First-principles data

Compound  Space group  System  Method  D(E) averaged from about 0.2 eV below to about 0.2 eV above EF [states/eV per atom]  Spin polarization near EF [%]  Maximum atom-resolved spin moment [μB]
Co2Al (100) surface  Cmmm  8.0 Å film  optB88-vdW  1.094  -54.84  1.698